Simulation summary

According to G₀W₀@r2SCAN, before the exciton, NaKO (space group P4/nmm) has a theoretical band gap by G0W0, before the exciton of 4.83 eV.

According to r2SCAN, C15 Co2Zr (space group Fd-3m) has a largest atomic moment of 1.39 μB, a magnetisation of 0.56 T, a size of the spin polarisation at Fermi level of 33 % and a lead of parallel spins over the best other order of 49 meV per magnetic atom.

At the phonons at Γ and the response to a field (r2SCAN+rVV10) level, MgTeO4 (space group P21/c) (temperature: 900, bands: hse06, carriers: holes, doping: 19) shows a static permittivity, as AMSET was given it of 10.9 and a polar phonon's effective energy of 74 meV.

According to r2SCAN+U, CrLiNaO4 (space group Cmcm) has an energy of formation of -2.03 eV per atom.